DFT results

Calculations on an O-site vacancy adjacent to H at an interstitial site in HZO [Pc] (on the O site with 1 Hf + 2 Zr neighbours at a mean 2.11 Å, net spin 0 μB at charge -1 and 1 μB at charge -2, in a metastable form at charge -1) with r²SCAN (remark: such values missed their lab check) yield an E_rel (q = -1, from the q = -2 geometry) of 0.92 eV, a Huang–Rhys factor for lattice relaxation after the charge-state change -2 → -1, evaluated in charge state -1 of 29, an effective phonon energy at charge -1, -1/-2 configuration coordinate of 24 meV and an effective phonon energy at charge -2, -1/-2 configuration coordinate of 24 meV.
With DD-r2SCAN, we obtain for Cr incorporated on the Ti sublattice in rutile titanium dioxide (net spin 1 μB at charge +1 and 2 μB at charge 0) (remark: a lower electronic state was found; depends on the cell's size; such values missed their lab check) an E_rel (q = +1, from the q = 0 geometry) of 0.96 eV, a Huang–Rhys factor for lattice relaxation after the charge-state change 0 → +1, evaluated in charge state +1 of 29, an effective phonon energy at charge +1, +1/0 configuration coordinate of 27 meV, an E_rel (q = 0, from the q = +1 geometry) of 1.05 eV, a Huang–Rhys factor for lattice relaxation after the charge-state change +1 → 0, evaluated in charge state 0 of 36 and an effective phonon energy at charge 0, +1/0 configuration coordinate of 24 meV.
With r²SCAN, we obtain for a Ge substitutional adjacent to a Zn substitutional in diamond cubic silicon (net spin 1 μB at charge -1 and 0 μB at charge -2) (remark: such values missed their lab check) an E_rel (q = -1, from the q = -2 geometry) of 0.05 eV, a Huang–Rhys factor for lattice relaxation after the charge-state change -2 → -1, evaluated in charge state -1 of 2.5, an effective phonon energy at charge -1, -1/-2 configuration coordinate of 20 meV, an E_rel (q = -2, from the q = -1 geometry) of 0.08 eV, a Huang–Rhys factor for lattice relaxation after the charge-state change -1 → -2, evaluated in charge state -2 of 3.3 and an effective phonon energy at charge -2, -1/-2 configuration coordinate of 24 meV.
With DD-r2SCAN, we obtain for Zn incorporated on the B sublattice in c-boron nitride (net spin 2 μB at charge +1 and 1 μB at charge 0) (remark: such values missed their lab check) an E_rel (q = +1, from the q = 0 geometry) of 0.34 eV, a Huang–Rhys factor for lattice relaxation after the charge-state change 0 → +1, evaluated in charge state +1 of 3.5, an effective phonon energy at charge +1, +1/0 configuration coordinate of 71 meV, an E_rel (q = 0, from the q = +1 geometry) of 0.40 eV, a Huang–Rhys factor for lattice relaxation after the charge-state change +1 → 0, evaluated in charge state 0 of 3.8 and an effective phonon energy at charge 0, +1/0 configuration coordinate of 85 meV.
With DD-r2SCAN, we obtain for a Zn-site vacancy in zincblende zinc sulphide (net spin 1 μB at charge +1 and 0 μB at charge 0) (remark: from an extrapolated curve; such values missed their lab check) an E_rel (q = +1, from the q = 0 geometry) of 0.35 eV and a Huang–Rhys factor for lattice relaxation after the charge-state change 0 → +1, evaluated in charge state +1 of 19.
With DD-r2SCAN, we obtain for S incorporated on the N sublattice adjacent to a N-site vacancy in wurtzite gallium nitride (net spin 1 μB at charge +1 and 0 μB at charge 0) (remark: such values missed their lab check) an E_rel (q = +1, from the q = 0 geometry) of 0.74 eV, a Huang–Rhys factor for lattice relaxation after the charge-state change 0 → +1, evaluated in charge state +1 of 25, an effective phonon energy at charge +1, +1/0 configuration coordinate of 25 meV, an E_rel (q = 0, from the q = +1 geometry) of 0.74 eV, a Huang–Rhys factor for lattice relaxation after the charge-state change +1 → 0, evaluated in charge state 0 of 23 and an effective phonon energy at charge 0, +1/0 configuration coordinate of 28 meV.
Calculations on Tc incorporated on the Mg sublattice in magnesium oxide [Fm-3m] (net spin 3 μB at charge +2 and 2 μB at charge +1) with r²SCAN (remark: such values missed their lab check) yield an E_rel (q = +2, from the q = +1 geometry) of 1.12 eV, a Huang–Rhys factor for lattice relaxation after the charge-state change +1 → +2, evaluated in charge state +2 of 14, an effective phonon energy at charge +2, +2/+1 configuration coordinate of 76 meV, an E_rel (q = +1, from the q = +2 geometry) of 1.13 eV, a Huang–Rhys factor for lattice relaxation after the charge-state change +2 → +1, evaluated in charge state +1 of 14 and an effective phonon energy at charge +1, +2/+1 configuration coordinate of 75 meV.
Calculations on Se incorporated on the O sublattice in bixbyite indium(III) oxide [Ia-3] (net spin 1 μB at charge +3 and 0 μB at charge +2, in a metastable form at charge +3) with HSE (remark: it has rearranged away from the named sites; one charge is never the lowest (negative U); such values missed their lab check) yield an E_rel (q = +3, from the q = +2 geometry) of 0.64 eV, a Huang–Rhys factor for lattice relaxation after the charge-state change +2 → +3, evaluated in charge state +3 of 23, an effective phonon energy at charge +3, +3/+2 configuration coordinate of 21 meV, an E_rel (q = +2, from the q = +3 geometry) of 0.97 eV, a Huang–Rhys factor for lattice relaxation after the charge-state change +3 → +2, evaluated in charge state +2 of 30 and an effective phonon energy at charge +2, +3/+2 configuration coordinate of 27 meV.
With r²SCAN, we obtain for F incorporated on the O sublattice adjacent to Hf incorporated on the Si sublattice in low quartz (silica) (net spin 0 μB at charge +1 and 1 μB at charge 0, in a metastable form at charge 0) (remark: it has rearranged away from the named sites; one charge is never the lowest (negative U); from an extrapolated curve; such values missed their lab check) an E_rel (q = 0, from the q = +1 geometry) of 1.56 eV.
With HISS, we obtain for Al incorporated on the Si sublattice adjacent to H at an interstitial site in beta-silicon nitride (net spin 0 μB at charge 0 and 1 μB at charge -1, in a metastable form at charge -1) (remark: one charge is never the lowest (negative U); such values missed their lab check) an E_rel (q = 0, from the q = -1 geometry) of 1.99 eV, a Huang–Rhys factor for lattice relaxation after the charge-state change -1 → 0, evaluated in charge state 0 of 31, an effective phonon energy at charge 0, 0/-1 configuration coordinate of 60 meV, an effective phonon energy at charge -1, 0/-1 configuration coordinate of 54 meV and an emission linewidth at 0 K for hole capture by the -1 charge state of 0.90 eV.
With HISS, we obtain for P incorporated on the C sublattice adjacent to H at an interstitial site in 4H-silicon carbide (on the quasi-cubic site of C, net spin 0 μB at charge +2 and 1 μB at charge +1, in a metastable form at charge +1) (remark: one charge is never the lowest (negative U); it has rearranged away from the named sites; the pair isn't bound at some charges; such values missed their lab check) an E_rel (q = +2, from the q = +1 geometry) of 0.58 eV, a Huang–Rhys factor for lattice relaxation after the charge-state change +1 → +2, evaluated in charge state +2 of 10, an effective phonon energy at charge +2, +2/+1 configuration coordinate of 52 meV, an effective phonon energy at charge +1, +2/+1 configuration coordinate of 51 meV and an emission linewidth at 0 K for hole capture by the +1 charge state of 0.43 eV.
Calculations on Se on O's site in β-Ga2O3 [C2/m] (on the O site with 4 Ga neighbours at a mean 2.01 Å, net spin 0 μB at charge +4 and 1 μB at charge +3, in a metastable form at charge +3) with HISS (remark: it has rearranged away from the named sites; one charge is never the lowest (negative U); an unsure charge correction; such values missed their lab check) yield an E_rel (q = +4, from the q = +3 geometry) of 2.31 eV, a Huang–Rhys factor for lattice relaxation after the charge-state change +3 → +4, evaluated in charge state +4 of 67, an effective phonon energy at charge +4, +4/+3 configuration coordinate of 32 meV and an effective phonon energy at charge +3, +4/+3 configuration coordinate of 38 meV.